DFT results

MACE-MPA-0 (machine-learned potential) gives CaZnO₂ (P4/mmm) a mean atomic volume of 13 Å³ per atom.
DFT-PBEsol gives Sn₄PbGeSi₂ (Cm) a mean atomic volume of 30 Å³ per atom.